First-principles data

When Mg4ZnCdO6 [Cm] is calculated with DFT-PBEsol, the energy of mixing ΔE<sub>mix</sub> (reference states: Mg<sub>5</sub>ZnO<sub>6</sub> and ZnCd<sub>5</sub>O<sub>6</sub>, both in space group P31m) is 1.638 meV per atom.